First-principles data

Zn4Pb2SSe5 (space group P3m1) was studied in r2SCAN meta-GGA, where its hole eff. mass (directional harmonic avg.) equals 1.222 m_0.
MnMg2CaSe4 (space group Fmmm) was studied in SCAN+rVV10 (remark: doubtful), where its hole eff. mass (directional harmonic avg.) equals 0.740 m_0.